The random-alloy phase of Sc₀.₅Zr₀.₅Al₃ (Pm3̄m) was studied in r2SCAN, where its average Sc–Al bond length equals 2.88 angstrom and its average Zr–Al bond length equals 2.89 angstrom. The random-alloy phase of MoSSe (R3m) was studied in r2SCAN+rVV10, where its average Mo–S bond length equals 2.41 angstrom and its average Mo–Se bond length equals 2.53 angstrom. A random alloy of Cr0.25Mn0.75Au4 (I4/m) was studied in r2SCAN, where its average Cr–Au bond length equals 2.88 angstrom and its average Mn–Au bond length equals 2.88 angstrom. Within r2SCAN, a random alloy of Lu0.5Bi0.5VO4 (I41/a) is found to have an average Lu–O bond length of 2.34 angstrom and an average Bi–O bond length of 2.43 angstrom. Within r2SCAN, the random-alloy phase of PdTe₀.₅Bi₀.₅ (P6₃/mmc) is found to have an average Pd–Te bond length of 2.81 angstrom and an average Pd–Bi bond length of 2.86 angstrom. Within r2SCAN, a random alloy of Al0.867Co0.133P (F-43m) (remark: Its Co was calculated without spin, though such an ion may have a moment. In our three tests the state with spin was the lower, so these values may be a wrong state's) is found to have an average Al–P bond length of 2.37 angstrom and an average Co–P bond length of 2.19 angstrom. The random-alloy phase of LaV₀.₅Ti₀.₅O₃ (Pnma) was studied in r2SCAN+U, where its average V–O bond length equals 2.08 angstrom and its average Ti–O bond length equals 1.98 angstrom. Within r2SCAN, the random-alloy phase of (Ti₀.₂₅Zr₀.₇₅)₂InN (P6₃/mmc) is found to have an average Ti–N bond length of 2.14 angstrom and an average Zr–N bond length of 2.26 angstrom. A random alloy of Cu2CdSnTe3S (I-42m) was studied in r2SCAN+rVV10, where its average Cu–Te bond length equals 2.58 angstrom, its average Cu–S bond length equals 2.30 angstrom, its average Cd–Te bond length equals 2.81 angstrom, its average Cd–S bond length equals 2.58 angstrom, its average Sn–Te bond length equals 2.78 angstrom and its average Sn–S bond length equals 2.50 angstrom. The random-alloy phase of (Sb₀.₆₂₅Bi₀.₃₇₅)₂Se₃ (Pnma) was studied in r2SCAN+rVV10, where its average Sb–Se bond length equals 2.79 angstrom and its average Bi–Se bond length equals 2.88 angstrom. Within r2SCAN+rVV10, a random alloy of Cu2HgSnTe3S (I-42m) is found to have an average Cu–Te bond length of 2.58 angstrom, an average Cu–S bond length of 2.29 angstrom, an average Hg–Te bond length of 2.81 angstrom, an average Hg–S bond length of 2.64 angstrom, an average Sn–Te bond length of 2.78 angstrom and an average Sn–S bond length of 2.50 angstrom. The random-alloy phase of Si₀.₈₇₅Cr₀.₁₂₅Se₂ (P2₁/c) was studied in r2SCAN+rVV10, where its average Si–Se bond length equals 2.29 angstrom and its average Cr–Se bond length equals 2.33 angstrom. The random-alloy phase of Hf₀.₃₇₅Zr₀.₆₂₅O₂ (Pbca) was studied in r2SCAN, where its average Hf–O bond length equals 2.15 angstrom and its average Zr–O bond length equals 2.16 angstrom. The random-alloy phase of SrGa₂Al₂O₇ (C2/c) was studied in r2SCAN, where its average Ga–O bond length equals 1.84 angstrom and its average Al–O bond length equals 1.77 angstrom. The random-alloy phase of Cu₂GeTe₂.₂₆₇S₀.₇₃₃ (Imm2) was studied in r2SCAN+rVV10, where its average Cu–Te bond length equals 2.55 angstrom, its average Cu–S bond length equals 2.29 angstrom, its average Ge–Te bond length equals 2.64 angstrom and its average Ge–S bond length equals 2.35 angstrom. A random alloy of Ga1.5Co0.5O3 (C2/m) was studied in r2SCAN, where its average Ga–O bond length equals 1.93 angstrom and its average Co–O bond length equals 1.90 angstrom.